PET-OMat-S (machine-learned potential) predicts that ScZr4TaSi4 (P4/m) has a modulus of rigidity (Hill average) of 84.20 GPa, an E_VRH of 208.7 GPa, an elastic stiffness constant C11 of 251.3 GPa, an elastic stiffness constant C12 of 71.35 GPa, an elastic stiffness constant C13 of 90.79 GPa and an elastic stiffness constant C33 of 195.7 GPa.
SevenNet-l3i5 (machine-learned potential) predicts that tetragonal AsCo2SiY (I4mm) has a modulus of rigidity (Hill average) of 55.85 GPa, an E_VRH of 147.1 GPa, an elastic stiffness constant C11 of 214.9 GPa, an elastic stiffness constant C12 of 82.24 GPa, an elastic stiffness constant C13 of 105.0 GPa and an elastic stiffness constant C33 of 191.7 GPa.
PBEsol predicts that half-Heusler BiNiY (F-43m) has a modulus of rigidity (Hill average) of 55.16 GPa, an E_VRH of 137.5 GPa, an elastic stiffness constant C11 of 184.8 GPa, an elastic stiffness constant C12 of 43.19 GPa and an elastic stiffness constant C44 of 46.63 GPa.
SevenNet-l3i5 (machine-learned potential) gives PdNiGaAl (P4mm) (remark: doubtful: it relaxed to a cell whose proportions differ from the given one's by over 8%) a modulus of rigidity (Hill average) of 27.42 GPa, an E_VRH of 77.24 GPa, an elastic stiffness constant C11 of 165.3 GPa, an elastic stiffness constant C12 of 116.9 GPa, an elastic stiffness constant C13 of 135.9 GPa and an elastic stiffness constant C33 of 165.0 GPa.
PET-OMat-S (machine-learned potential) gives tetragonal BaCo2Si2 (I4/mmm) a modulus of rigidity (Hill average) of 48.79 GPa, an E_VRH of 120.3 GPa, an elastic stiffness constant C11 of 154.1 GPa, an elastic stiffness constant C12 of 50.69 GPa, an elastic stiffness constant C13 of 45.08 GPa and an elastic stiffness constant C33 of 100.3 GPa.
MACE-MPA-0 (machine-learned potential) gives Pb2MgSn3Se6 (C2/m) a modulus of rigidity (Hill average) of 16.34 GPa, an E_VRH of 42.92 GPa, a Hill-averaged Poisson ratio of 0.314, an aggregate compressional wave velocity VP of 3.095 km s⁻¹, a polycrystalline transverse sound velocity of 1.612 km s⁻¹ and a Debye temperature (elastic) of 177.0 K.
LDA gives cubic Ba2Se6SnTi (Fm-3m) a modulus of rigidity (Hill average) of 23.57 GPa, an E_VRH of 62.41 GPa, an elastic stiffness constant C11 of 101.3 GPa, an elastic stiffness constant C12 of 38.06 GPa, an elastic stiffness constant C44 of 19.33 GPa and a Hill-averaged Poisson ratio of 0.324.
PET-OMAD-S (machine-learned potential) predicts that YIn2GaN4 (Pm) has a modulus of rigidity (Hill average) of 42.64 GPa, an E_VRH of 115.5 GPa, a Hill-averaged Poisson ratio of 0.355, an aggregate compressional wave velocity VP of 5.537 km s⁻¹, a polycrystalline transverse sound velocity of 2.625 km s⁻¹ and a Debye temperature (elastic) of 357.3 K.
PET-OMat-S (machine-learned potential) predicts that tetragonal ordered In0.375Ga0.625Sb (I-4m2) has a modulus of rigidity (Hill average) of 22.31 GPa, an E_VRH of 56.40 GPa, a maximum phonon frequency at Γ (simulation cell) of 195.4 cm-1, a mixing enthalpy with respect to F-43m InSb and F-43m GaSb of 15.73 meV/atom, a Hill-averaged Poisson ratio of 0.264 and a calculated Vickers hardness (empirical relation) of 3.369 GPa.
PET-OMAD-S+D3(BJ) (machine-learned potential) predicts that rhombohedral Au3CsRb2Sb2 (R-3m) has a modulus of rigidity (Hill average) of 11.01 GPa, an E_VRH of 29.08 GPa, an elastic stiffness constant C11 of 38.77 GPa, an elastic stiffness constant C12 of 19.48 GPa, an elastic stiffness constant C13 of 18.89 GPa and an elastic stiffness constant C33 of 52.12 GPa.
PBEsol predicts that tetragonal Ga2MgSb4Si (I-42m) has a modulus of rigidity (Hill average) of 24.56 GPa, an E_VRH of 63.13 GPa, an elastic stiffness constant C11 of 73.07 GPa, an elastic stiffness constant C12 of 36.94 GPa and an elastic stiffness constant C13 of 38.04 GPa.
HSE06 gives cubic RhV (Pm-3m) (remark: doubtful: the cell is unstable against strain in DFT) a modulus of rigidity (Hill average) of 85.80 GPa, an E_VRH of 222.8 GPa, an elastic stiffness constant C11 of 296.8 GPa, an elastic stiffness constant C12 of 128.1 GPa, an elastic stiffness constant C44 of 86.77 GPa and a Hill-averaged Poisson ratio of 0.298.